compound; space group; system; method; E_ads(H) from RPBE [eV]
Mg2Ti4O9; P-3c1; (0001) surface; RPBE; -0.65
YCu4P2; P42/mnm; (211) surface; RPBE; -0.40